DFT results

According to r²SCAN, MnAgNaTe<sub>2</sub> (space group Cm) (pressure: 0.5 GPa) has a longest center-to-vertex distance in the Mn coordination polyhedron of 3.149 Å and a dilatation ΔV/V of -1.734 %.
According to rev-vdW-DF2, MnTe2 (space group Cmce) (+0.8% biaxial strain in the (001) plane) has a longest center-to-vertex distance in the Mn coordination polyhedron of 2.673 Å and an ε<sub>⊥</sub> (normal to the (001) plane) of -0.924 %.
According to r²SCAN, FeMnGe (space group Pmmn) (pressure: 2 GPa) has a longest center-to-vertex distance in the Mn coordination polyhedron of 3.147 Å and a dilatation ΔV/V of -1.582 %.
According to r²SCAN, Mn<sub>6</sub>B<sub>2</sub>Si (space group Immm) (under biaxial strain of -0.8% in the (100) plane) has a longest center-to-vertex distance in the Mn coordination polyhedron of 2.677 Å and an ε<sub>⊥</sub> (normal to the (100) plane) of 0.616 %.